crystal; space group; method; result
Si: the Si(001) surface with 1 Br, 1 P and 1 Si added, structure ff70c0; -; PBEsol; energy from the start -0.26 eV
CeNi2Si2; I4/mmm; r2SCAN; formation energy -0.81 eV/atom